compound	space group	theory	remark	result
Y2CuZn4Al3	P-4m2	r²SCAN	-	states at the Fermi level 0.32 per eV per atom
ScHfRh2	P4/mmm	r²SCAN	-	interband ε2 (3 eV) 7.9; interband ε2 (5 eV) 13
TmCo12B6	R-3m	r²SCAN	metallic, and in good metals electrons carry most of the heat	bulk over shear modulus 1.90; longitudinal sound speed 6.60 km/s; transverse sound speed 3.67 km/s; mean sound speed 4.09 km/s; Debye temperature 571 K; minimum lattice thermal conductivity 1.7 W/(m K)
Ba$_{6}$Ag$_{2}$S	#14	r²SCAN	-	nearest neighbours (Ba–S) 3.12 Å; nearest neighbours (Ba–Ag) 3.44 Å
Cs$_{3}$LaSb$_{2}$Te$_{6}$	#12	r2SCAN+rVV10	-	nearest neighbours (Sb–Te) 3.10 Å; nearest neighbours (La–Te) 3.23 Å; nearest neighbours (Cs–Te) 3.74 Å
Ca3PdAu	P21/c	r²SCAN	-	states at Fermi level with spin-orbit coupling 0.52 per eV per atom
Mn$_{3}$FeN	#221	r²SCAN	-	absorption of a small sphere in water (400 to 700 nm) 16 μm²/μm³; absorption of a small sphere in water (700 to 1350 nm) 5.6 μm²/μm³
Ta$_{3}$Rh$_{4}$Pd	#51	r²SCAN	-	nearest neighbours (Ta–Rh) 2.69 Å; nearest neighbours (Rh–Pd) 2.72 Å